DFT results

* CH2CoO3 (space group #148): r2SCAN+U+rVV10 second-order elastic constant C15 1.3 GPa
* Na3Cr2PaSe6 (space group #12): r2SCAN magnetic polarization J 0.34 T, P(EF) 100 %